Q: What does DFT-PBEsol give for Cd4Mn2S3Se3 (space group P3m1)?
A: The largest on-site spin moment is 4.203 μ_B.

Q: What does PBE+U give for SrV2TlO6 (space group P4/mmm)?
A: The largest on-site spin moment is 0.900 μ_B.